Q: What does r2SCAN+rVV10 give for a single Zn adatom on Ta(110)?
A: The d(ad–Ta), shortest, most stable site is 2.65 Å, the adatom z coordinate at its ground-state site, with the clean surface's topmost atom at z = 0 is 1.99 Å, the q_Bader at the most stable adsorption site is -0.23 e and the magnitude of the adatom's Hirshfeld magnetic moment (spin only) at the lowest-energy site is 0.00 Bohr magnetons.